Calculated properties

Task: estimate the PBEsol result for AlCu11 [P-62m] (remark: without LO-TO splitting).
Answer: maximum zone-center phonon frequency (no LO-TO splitting) 313 cm^-1

Task: estimate the MACE-MPA-0 (machine-learned potential) result for Co3Ni2Pt4 [C2/m] (remark: without LO-TO splitting).
Answer: maximum zone-center phonon frequency (no LO-TO splitting) 219 cm^-1

Task: estimate the MACE-MPA-0 (machine-learned potential) result for Ge2HfTa2 [P4/mbm] (remark: without LO-TO splitting).
Answer: maximum zone-center phonon frequency (no LO-TO splitting) 218 cm^-1

Q: What does PBEsol give for CsAcTe2 [R-3m] (remark: without LO-TO splitting)?
A: The maximum zone-center phonon frequency (no LO-TO splitting) is 117 cm^-1.

Q: What does PET-OMat-S (machine-learned potential) give for Co8Mn [I4/mmm] (remark: without LO-TO splitting)?
A: The maximum zone-center phonon frequency (no LO-TO splitting) is 250 cm^-1.

Q: What does PBEsol give for In5P4As [R-3m] (remark: without LO-TO splitting)?
A: The maximum zone-center phonon frequency (no LO-TO splitting) is 247 cm^-1.

Task: estimate the SevenNet-l3i5 (machine-learned potential) result for Ag2Ga4Sc3 [C2/m] (remark: without LO-TO splitting).
Answer: maximum zone-center phonon frequency (no LO-TO splitting) 222 cm^-1

Q: What does PBEsol give for TaWAu [P4/nmm] (remark: without LO-TO splitting)?
A: The maximum zone-center phonon frequency (no LO-TO splitting) is 187 cm^-1.

Q: What does SevenNet-0 (machine-learned potential) give for Fe5Co4Ni [P4/m] (remark: doubtful: it relaxed to a cell whose proportions differ from the given one's by over 8%; without LO-TO splitting)?
A: The maximum zone-center phonon frequency (no LO-TO splitting) is 241 cm^-1.

Task: estimate the MACE-MPA-0 (machine-learned potential) result for Al5Co4Zn [P4/mmm] (remark: without LO-TO splitting).
Answer: maximum zone-center phonon frequency (no LO-TO splitting) 361 cm^-1

Q: What does PET-OMAD-S (machine-learned potential) give for As2CaCu2 [P-3m1] (remark: without LO-TO splitting)?
A: The maximum zone-center phonon frequency (no LO-TO splitting) is 227 cm^-1.

Q: What does PET-OMat-S (machine-learned potential) give for Fe7Pt6 [R-3m] (remark: without LO-TO splitting)?
A: The maximum zone-center phonon frequency (no LO-TO splitting) is 355 cm^-1.

Task: estimate the MACE-MPA-0 (machine-learned potential) result for IrLaMgSi2 [I-4m2] (remark: without LO-TO splitting).
Answer: maximum zone-center phonon frequency (no LO-TO splitting) 366 cm^-1

Q: What does PBEsol give for Co4Fe [P-3m1] (remark: without LO-TO splitting)?
A: The maximum zone-center phonon frequency (no LO-TO splitting) is 296 cm^-1.

Q: What does PET-OMat-S (machine-learned potential) give for Pd13Sn2 [P-1] (remark: without LO-TO splitting)?
A: The maximum zone-center phonon frequency (no LO-TO splitting) is 193 cm^-1.

Q: What does PET-MAD-S 1.6 (machine-learned potential) give for ordered In0.8Al0.2As0.6Sb0.4 [Cm] (remark: without LO-TO splitting)?
A: The maximum zone-center phonon frequency (no LO-TO splitting) is 334 cm^-1.

Q: What does PBEsol give for As2S6Sn3 [P-3] (remark: without LO-TO splitting)?
A: The maximum zone-center phonon frequency (no LO-TO splitting) is 350 cm^-1.

Q: What does PET-OMat-S (machine-learned potential) give for Cu2RhSe4 [P2/m] (remark: without LO-TO splitting)?
A: The maximum zone-center phonon frequency (no LO-TO splitting) is 238 cm^-1.

Q: What does PBEsol give for Y3Se2 [R-3c] (remark: without LO-TO splitting)?
A: The maximum zone-center phonon frequency (no LO-TO splitting) is 230 cm^-1.

Q: What does PBEsol give for Rh3TiZr2 [Immm] (remark: without LO-TO splitting)?
A: The maximum zone-center phonon frequency (no LO-TO splitting) is 277 cm^-1.

Task: estimate the PET-OMAD-S (machine-learned potential) result for TiHfNbC3 [I4mm] (remark: without LO-TO splitting).
Answer: maximum zone-center phonon frequency (no LO-TO splitting) 697 cm^-1

Task: estimate the PBEsol result for Au3InAl [P21/m] (remark: without LO-TO splitting).
Answer: maximum zone-center phonon frequency (no LO-TO splitting) 274 cm^-1

Task: estimate the PBEsol result for AuGa2Sc3 [P4/mmm] (remark: without LO-TO splitting).
Answer: maximum zone-center phonon frequency (no LO-TO splitting) 238 cm^-1

Q: What does MACE-MPA-0 (machine-learned potential) give for Ca4FeO5 [I4/m] (remark: without LO-TO splitting)?
A: The maximum zone-center phonon frequency (no LO-TO splitting) is 405 cm^-1.

Task: estimate the SevenNet-0 (machine-learned potential) result for GaIr3Zn2 [Cmmm] (remark: without LO-TO splitting).
Answer: maximum zone-center phonon frequency (no LO-TO splitting) 241 cm^-1

Task: estimate the SevenNet-0 (machine-learned potential) result for Au2BaSi [I41/amd] (remark: without LO-TO splitting).
Answer: maximum zone-center phonon frequency (no LO-TO splitting) 397 cm^-1

Task: estimate the PBEsol result for AuCuSi2Sr [I-4m2] (remark: without LO-TO splitting).
Answer: maximum zone-center phonon frequency (no LO-TO splitting) 366 cm^-1

Q: What does PET-MAD-S 1.6 (machine-learned potential) give for Ga4LaTi2 [I4/mmm] (remark: without LO-TO splitting)?
A: The maximum zone-center phonon frequency (no LO-TO splitting) is 261 cm^-1.

Task: estimate the PBEsol result for Al2Mn2V3 [R-3m] (remark: without LO-TO splitting).
Answer: maximum zone-center phonon frequency (no LO-TO splitting) 389 cm^-1

Task: estimate the PET-MAD-S 1.6 (machine-learned potential) result for ordered Hg0.2Zn0.8S0.4Te0.6 [R3m] (remark: without LO-TO splitting).
Answer: maximum zone-center phonon frequency (no LO-TO splitting) 318 cm^-1

Q: What does PBEsol give for Pd5Ti2 [C2/c] (remark: without LO-TO splitting)?
A: The maximum zone-center phonon frequency (no LO-TO splitting) is 249 cm^-1.

Task: estimate the PET-OMAD-S (machine-learned potential) result for CuInRhZr [F-43m] (remark: without LO-TO splitting).
Answer: maximum zone-center phonon frequency (no LO-TO splitting) 188 cm^-1